First-principles data

According to HSE, triclinic ZnP₂S₃ in P-1, No. 2 has a computed lowest direct bandgap of 1.59 eV.
At the r²SCAN+rVV10 level, orthorhombic PbSn₃S₄ in Cmc2₁, No. 36 shows a computed lowest direct bandgap of 1.35 eV.
According to HSE, Mg3ZnO4 in Cmmm has a computed lowest direct bandgap of 5.34 eV.
At the r²SCAN level, Na2SnOTe in Immm shows a computed lowest direct bandgap of 0.42 eV.
At the HSE level, Ba2Ti2SiO8 in Pc shows a computed lowest direct bandgap of 5.55 eV.
At the HSE level, monoclinic HfSe₃ (hafnium triselenide) in P2₁/m, No. 11 shows a computed lowest direct bandgap of 1.30 eV.
At the HSE level, rhombohedral BaTiO3 in R3m shows a computed lowest direct bandgap of 4.33 eV. Measurements on BaTiO3 (P4mm) find a smallest direct gap of 3.05 eV (298 K, optical absorption).
At the HSE level, orthorhombic Ti₂N₂Se in Immm, No. 71 shows a computed lowest direct bandgap of 0.65 eV.
According to r²SCAN+rVV10, tetragonal NaLiBe₂F₆ in P4₂/nnm, No. 134 has a computed lowest direct bandgap of 7.55 eV.
According to HSE, MgCrMoO4 in Imm2 has a computed lowest direct bandgap of 2.68 eV and a density ρ of 5.16 g/cm3.
At the r²SCAN level, normal spinel magnesium aluminate shows a computed lowest direct bandgap of 6.21 eV.
At the HSE level, rhombohedral TlScTe₂ in R-3m, No. 166 shows a computed lowest direct bandgap of 1.09 eV.
At the HSE level, orthorhombic Sr(OH)₂ (strontium hydroxide) in Pnma, No. 62 shows a computed lowest direct bandgap of 6.09 eV.
According to HSE, rhombohedral KScTe₂ in R3m, No. 160 has a computed lowest direct bandgap of 2.20 eV.
At the HSE level, monoclinic Rb₃ReN₃ in C2/m, No. 12 shows a computed lowest direct bandgap of 2.52 eV.
According to HSE, cubic Li₂Te (lithium telluride) in P-43m, No. 215 has a computed lowest direct bandgap of 2.95 eV, a density ρ of 3.62 g/cm3 and a decomposition energy (negative if stable) of 77 meV atom⁻¹. Measurements on Li2Te (fluorite, Fm-3m) find a density of 3.39 g/cm³ (X-ray).
According to HSE, orthorhombic ZnBe₂S₃ in Cmc2₁, No. 36 has a computed lowest direct bandgap of 4.93 eV.
At the HSE level, BiTeBr in Pnma shows a computed lowest direct bandgap of 1.71 eV. Experiment gives BiTeBr (P3m1) a smallest direct gap of 0.59 eV (absorption edge).
According to HSE, cubic Ba₂YVO₆ in Fm-3m, No. 225 has a computed lowest direct bandgap of 2.89 eV.
According to HSE, hexagonal RbCdAs in P6₃/mmc, No. 194 has a computed lowest direct bandgap of 0.49 eV.
At the HSE level, NaPbF3 in P63 shows a computed lowest direct bandgap of 6.13 eV.
At the HSE level, cubic RbMgScF₆ in F-43m, No. 216 shows a computed lowest direct bandgap of 9.23 eV.
At the HSE level, orthorhombic ZnTi₃Nb₂O₁₂ in Cmmm, No. 65 shows a computed lowest direct bandgap of 3.46 eV.
At the HSE level, tetragonal AuCl (gold(I) chloride) in I4₁/amd, No. 141 shows a computed lowest direct bandgap of 2.38 eV.